Simulation summary

Calculations on Si on the O site (Si_{O}) in B-Ta2O5 (C2/c, No. 15) (Wyckoff position 4e, coordinated by 2 Ta at 1.91 Å on average) with r2SCAN with HSE06 band edges (remark: a lower state may be missing; an unsure finite-size correction; the host's gap is unsure) yield a transition level above valence band (+6/+4) of 3.71 eV and a transition level below conduction band (+6/+4) of 1.03 eV.

With DD-RSH-CAM, we obtain for Mn on the Si site (Mn_{Si}) in beta-Si3N4 (P6_3/m, No. 176) (remark: less sure for a partly filled d or f shell; this method missed its lab check) a transition level above valence band (+1/0) of 0.73 eV, a transition level below conduction band (+1/0) of 6.15 eV, a transition level above valence band (0/-1) of 1.33 eV, a transition level below conduction band (0/-1) of 5.55 eV, a transition level above valence band (-1/-2) of 3.03 eV and a transition level below conduction band (-1/-2) of 3.86 eV.

With r2SCAN+rVV10, we obtain for interstitial sulfur embedded within a suspended 2H-phase WS2 monolayer subjected to 4% equibiaxial tension (remark: the carrier is lower when delocalised; the same atoms are lower as another defect; one charge is never the lowest in HSE06 (negative U); such values missed their lab check) a transition level above valence band (0/-1) of 1.53 eV, a transition level below conduction band (0/-1) of -0.52 eV and a transition level relative to the vacuum level (0/-1) of -4.16 eV.

Calculations on the complex formed by C on the O site and F on the O site (C_{O}–F_{O}) in ordered Hf0.5Zr0.5O2 (Pc, No. 7) (ordered alloy, lowest-energy configuration for each charge state) with DFT-r2SCAN (remark: one charge would lose its carrier to a band; not checked against measurements) yield a transition level above valence band (-1/-2) of 4.67 eV, a pressure coefficient of the transition level's height above the valence band (-1/-2) of 19 meV/GPa and a pressure coefficient of the transition level's depth below the conduction band (-1/-2) of -6 meV/GPa.

With r2SCAN with HSE06 band edges + a polaron self-interaction correction, we obtain for Mg on the Al site (Mg_{Al}) in ordered Sc0.125Al0.875N (Cm, No. 8) (ordered alloy, Wyckoff position 2a, coordinated by 4 N at an average distance of 1.91 Å) (remark: the host's gap may be too narrow; this method missed its lab check) a transition level above valence band (0/-1) of 1.11 eV and a transition level below conduction band (0/-1) of 4.24 eV.

With G₀W₀@r2SCAN + r2SCAN relaxation energies, we obtain for As on the O site (As_{O}) in ferroelectric orthorhombic ZrO2 (at the 4a Wyckoff position with 3 Zr + 1 O neighbours, average distance 2.23 Å) (remark: a charge may not be stable; the host's gap may be too narrow; not converged with the cell's size; not checked against measurements) a transition level above valence band (+1/0) of 3.26 eV and a transition level above valence band (0/-1) of 3.26 eV.

With r2SCAN+rVV10 with HSE06 band edges, we obtain for Al on the Mo site (Al_{Mo}) in 2H-MoSe2 (P6_3/mmc, No. 194) (remark: the carriers may be the host's own; this method missed its lab check) a transition level above valence band (0/-1) of 0.50 eV, a transition level below conduction band (0/-1) of 0.89 eV, a transition level above valence band (-1/-2) of 0.96 eV and a transition level below conduction band (-1/-2) of 0.43 eV.

Calculations on interstitial Mg in β-MoSi2 (P6222) with DFT-HSE06 (remark: an unsure finite-size correction; a charge may not be stable; a lower state may be missing; this method missed its lab check) yield a transition level above valence band (+2/+1) of 0.16 eV and a transition level below conduction band (+2/+1) of 0.38 eV.

With DD-r2SCAN, we obtain for C on the N site (C_{N}) in sinoite (Si2N2O) (lowest-energy configuration for each charge state) (remark: not checked against measurements) a transition level above valence band (0/-1) of 3.68 eV, a pressure coefficient of the transition level's height above the valence band (0/-1) of 14 meV/GPa and a pressure coefficient of the transition level's depth below the conduction band (0/-1) of 49 meV/GPa.

Calculations on the complex formed by As on the N site and a Ga vacancy (As_{N}–V_{Ga}) in wurtzite GaN (P6_3mc, No. 186) (net spin moment: 1 μB for charge 0, 0 μB for charge -1) with DFT-HSE06 (remark: the same atoms are lower as another defect; it has rearranged away from the named sites; one charge is never the lowest (negative U)) yield a transition level above valence band (0/-1) of 2.96 eV and a transition level below conduction band (0/-1) of 0.26 eV.

With DD-RSH-CAM, we obtain for Hf at a substitutional site (Hf_{Si}) in diamond cubic Si (remark: not converged with the cell's size; spin-orbit coupling matters here, and is left out; less sure for a partly filled d or f shell; a charge may not be stable) a transition level above valence band (+2/+1) of 0.05 eV, a transition level below conduction band (+2/+1) of 1.04 eV, a transition level above valence band (+1/0) of 0.16 eV and a transition level below conduction band (+1/0) of 0.93 eV.

Calculations on Rh on Hf's site in monoclinic HfO2 (P21/c) (net spin 2 μB at charge +1 and 1 μB at charge 0) with DFT-HSE06 (remark: the spin is unsure) yield a transition level above valence band (+1/0) of 0.90 eV and a transition level below conduction band (+1/0) of 4.82 eV.

Calculations on Ni at a substitutional site (Ni_{C}) in cubic diamond (C) (lowest-energy configuration for each charge state) with DD-r2SCAN (remark: the spin is unsure) yield a transition level above valence band (+1/0) of 1.49 eV, a pressure coefficient of the transition level's height above the valence band (+1/0) of 3 meV/GPa and a pressure coefficient of the transition level's depth below the conduction band (+1/0) of 2 meV/GPa.

Calculations on Ru on Y's site in YAl3N4 (Cm) (an ordered alloy) with r2SCAN with HSE06 band edges (remark: less sure for a partly filled d or f shell; a charge may not be stable; the host's gap may be too narrow) yield a transition level above valence band (-1/-2) of 3.59 eV and a transition level below conduction band (-1/-2) of 0.12 eV.

With DFT-HSE06, we obtain for Hg on the Ga site (Hg_{Ga}) in beta-Ga2O3 (Ga site with O coordination number 6 and average bond distance 2.00 Å, supercell moment 1 μB for charge 0, 0 μB for charge -1) a transition level above valence band (0/-1) of 1.63 eV and a transition level below conduction band (0/-1) of 2.58 eV.

Calculations on substitutional Ni on the Se site in freestanding InSe monolayer with r2SCAN+rVV10 + SOC (remark: the same atoms are lower as another defect; such values missed their lab check) yield a transition level above valence band (+1/0) of -0.07 eV, a transition level below conduction band (+1/0) of 2.12 eV, a transition level relative to the vacuum level (+1/0) of -6.31 eV, a transition level above valence band (0/-1) of 2.02 eV, a transition level below conduction band (0/-1) of 0.03 eV and a transition level relative to the vacuum level (0/-1) of -4.22 eV.